crystal	case	method	remark	reaction energy (each species adsorbed separately) [eV]
the reaction CH3CH2CH3* → CH3CH2CH2* + H* on Al-terminated Ni2Al3(10-11)	-	RPBE//rev-vdW-DF2	not checked against measurements	-0.28
elementary step CCHCCCHCHCC* + * → CCCHCHCC* + CHC* on Rh(100)	-	r²SCAN+rVV10//rev-vdW-DF2	not checked against measurements	-0.63
reaction H2* + Cl* → HCl* + H* on Ir(111) precovered with 7.8 Cl per nm²	1.03 nm² of surface per periodic cell	optB88-vdW//rev-vdW-DF2	not checked against measurements; the search may have missed a lower arrangement of the layer	-0.14